Simulation summary

[vdW-DF3-opt2] In2PdHf6 (P-62m, #189), neutral indium-on-hafnium antisite defect (13-fold site), simulation box of 27 atoms: mean density of states in a window of roughly ±0.4 eV centred on EF = 0.859 states/eV per atom
[DFT (r2SCAN)] Ni2Sr2As2N (P-1, #2): mean density of states in a window of roughly ±0.4 eV centred on EF = 0.586 states/eV per atom
[vdW-DF3-opt1] In2Ag2AuPd2 (C2/m, #12), neutral boron interstitial defect, simulation box of 28 atoms: mean density of states in a window of roughly ±0.4 eV centred on EF = 0.303 states/eV per atom
[r2SCAN+D3(BJ)-ATM+SOC] PdP3 (Im-3, #204), arsenic substituting for phosphorus, 1 out of 24: mean density of states in a window of roughly ±0.4 eV centred on EF = 0.379 states/eV per atom
[DFT (r2SCAN)] AuPd4 (Immm, #71): mean density of states in a window of roughly ±0.4 eV centred on EF = 1.485 states/eV per atom
[DFT (r2SCAN)] Pb2AsI (R3m, #160), sulfur substituting for arsenic, 1 out of 7: mean density of states in a window of roughly ±0.4 eV centred on EF = 0.210 states/eV per atom
[mBEEF] NiYGe (Pnma, #62), neutral boron interstitial defect, simulation box of 24 atoms: mean density of states in a window of roughly ±0.4 eV centred on EF = 0.466 states/eV per atom
[DFT (r2SCAN)] AuPd2La (Pmma, #51), strontium substituting for lanthanum, 1 out of 8: mean density of states in a window of roughly ±0.4 eV centred on EF = 0.352 states/eV per atom
[DFT (PBEsol)] Hf8C3N3S2 (P-3m1, #164), neutral vacant carbon site (site 1 of 2), simulation box of 48 atoms: mean density of states in a window of roughly ±0.4 eV centred on EF = 0.266 states/eV per atom
[r2SCAN+D3(BJ)-ATM] GaCu2BaSe4 (I-42m, #121), neutral gallium-on-copper antisite defect, simulation box of 32 atoms: mean density of states in a window of roughly ±0.4 eV centred on EF = 0.246 states/eV per atom
[DFT (PBEsol)] famatinite-type Cu3AsSe4, cadmium substituting for copper (site 1 of 2), 6.67% Cd doping (remark: doubtful: the average over energy may be far from the value at the Fermi level itself, and can even change the other way): mean density of states in a window of roughly ±0.4 eV centred on EF = 0.385 states/eV per atom
[TM] PtRu (P4/mmm, #123), neutral oxygen interstitial defect, simulation box of 32 atoms: mean density of states in a window of roughly ±0.4 eV centred on EF = 1.345 states/eV per atom
[BEEF-vdW] Hf5S2Se6Te2 (P3m1): mean density of states in a window of roughly ±0.4 eV centred on EF = 0.204 states/eV per atom
[hybrid DFT (HSE06)] NiIr3B3 (R-3, #148), neutral vacant nickel site, simulation box of 28 atoms: mean density of states in a window of roughly ±0.4 eV centred on EF = 0.285 states/eV per atom
[DFT (r2SCAN)] GeSiC (Cm): mean density of states in a window of roughly ±0.4 eV centred on EF = 0.096 states/eV per atom
[LAK] TaCr2 (Fd-3m): mean density of states in a window of roughly ±0.4 eV centred on EF = 0.897 states/eV per atom
[DFT (LDA)] ZnPtRhSc (F-43m, #216), neutral rhodium-on-platinum antisite defect, simulation box of 32 atoms (remark: doubtful): mean density of states in a window of roughly ±0.4 eV centred on EF = 0.315 states/eV per atom
[WC] FeCo5Ga6 (C2/m): mean density of states in a window of roughly ±0.4 eV centred on EF = 0.535 states/eV per atom
[MS0] RhV3Hf2 (R-3m, #166), neutral vanadium-on-rhodium antisite defect, simulation box of 24 atoms: mean density of states in a window of roughly ±0.4 eV centred on EF = 1.140 states/eV per atom
[DFT (r2SCAN)] Pb3Y6GeSi4 (P1, #1): mean density of states in a window of roughly ±0.4 eV centred on EF = 0.425 states/eV per atom, enthalpy of mixing ΔH_mix from the C2/m end members Y3Ge2Si2 and Y3Pb2Si2 = 13.95 meV/atom
[DFT (PBEsol)] Al4InAg3Ba2 (P-4m2, #115): mean density of states in a window of roughly ±0.4 eV centred on EF = 0.567 states/eV per atom
[DFT (r2SCAN)] Al3TiTa11C9 (Cm, #8), intermediate pair configuration: mean density of states in a window of roughly ±0.4 eV centred on EF = 0.274 states/eV per atom
[DFT (PBEsol)] BaPt2 (Fd-3m): mean density of states in a window of roughly ±0.4 eV centred on EF = 0.480 states/eV per atom
[DFT (r2SCAN)] InFe2La2 (P4/mbm, #127), tin substituting for indium, 1 out of 6: mean density of states in a window of roughly ±0.4 eV centred on EF = 0.753 states/eV per atom, spin polarization near the Fermi level = -14.71 %, M_tot per cell = 24.19 μB, maximum site-projected spin moment = 2.653 μB